formula; space group; theory; remark; top zone-centre optical mode [cm-1]
Pb2CGe; P-4m2; rev-vdW-DF2; without LO-TO splitting; 410
Sc5Y2N7; No. 166; PET-MAD-S 1.6 (machine-learned potential); without LO-TO splitting; 637